DFT results

TaRhNi (space group P63/mmc) | DFT-r2SCAN | formation energy per atom -0.43 eV atom⁻¹